Calculated properties

Compound  Space group  System  Method  Remark  Formation energy E$_f$ [eV]
CsCuSe$_4$  P2$_1$2$_1$2$_1$  neutral v$_\text{Cs}$ center, 48-atom cell, from the pure elements  r2SCAN  doubtful: it includes the strain energy of another functional's geometry  3.31
ScRuPtSn  I$\bar{4}$m2  neutral Ru$_\text{Sc}$ center, 32-atom cell, from the pure elements  PBEsol  -  3.07
SrCaMgPAs  Cmc2$_1$  neutral v$_\text{As}$ center, 60-atom cell, from the pure elements  HSE06  doubtful: it includes the strain energy of another functional's geometry  4.41
Ni$_4$AlGe  Pmc2$_1$  neutral Al$_\text{Ge}$ center, 24-atom cell, from the pure elements  vdW-DF-cx  doubtful: it includes the strain energy of another functional's geometry  -0.48
Ta5WC6  C2/m  neutral C vacancy (next to 6 Ta), 36-atom cell, from the pure elements  r2SCAN  doubtful  0.62
SnZrNb$_2$S$_8$  P2/m  neutral Nb$_\text{i}$ center, 24-atom cell, from the pure elements  PET-OMAD-S (machine-learned potential)  doubtful: it includes the strain energy of another functional's geometry  -1.81
SrGe2  R-3m  neutral Ge vacancy (site 2 of 2), 24-atom cell, Ge-rich  WC  doubtful: it includes the strain energy of another functional's geometry  1.31
Sr$_2$Pd$_4$Zn$_3$In  P$\bar{4}$m2  neutral v$_\text{Zn}$ center (5-fold site), 30-atom cell, from the pure elements  PBEsol  -  1.42
ordered MoGe$_{0.75}$Si$_{1.25}$  P4mm  neutral v$_\text{Si}$ center (site 5 of 5), 48-atom cell, from the pure elements  HSE06  doubtful: it includes the strain energy of another functional's geometry  3.56
In$_4$Ga$_2$As$_3$Sb$_3$  Pm  neutral v$_\text{Sb}$ center (next to 2 Ga and 2 In), 24-atom cell, from the pure elements  r2SCAN  doubtful: it includes the strain energy of another functional's geometry  2.39
VIr$_6$Rh  P4/mmm  neutral Ir$_\text{V}$ center, 32-atom cell, from the pure elements  PET-OMAD-S (machine-learned potential)  -  1.88
CsKAgSb  Ama2  neutral Cu$_\text{i}$ center, 32-atom cell, from the pure elements  MS0  doubtful: it includes the strain energy of another functional's geometry  2.07
Ti$_3$Au$_2$In  P4/mmm  neutral Ti$_\text{In}$ center, 24-atom cell, from the pure elements  AM05  doubtful: it includes the strain energy of another functional's geometry  0.58
K$_3$ZnF$_6$  I4/m  neutral F$_\text{i}$ center, 30-atom cell, from the pure elements  PBEsol  -  0.27
NbNiSi  Imma  neutral v$_\text{Nb}$ center, 36-atom cell, from the pure elements  r2SCAN+rVV10  -  3.21
LaFe  P63/mmc  neutral La vacancy, 32-atom cell, Fe-rich  r2SCAN  doubtful: it includes the strain energy of another functional's geometry  3.06